First-principles data

With TPSS, we obtain for hexagonal In4SnC2S [P-6m2, no. 187] (remark: doubtful: it includes the strain energy of another functional's geometry) an energy of formation of 0.45 eV per atom.